{"formula": "ordered Hf0.75Zr0.25O2", "sg": "P-1", "xc": "SevenNet-l3i5 (machine-learned potential)", "transverse speed of sound in a polycrystal [km/s]": 2.109, "elastic Debye temperature [K]": 315.4}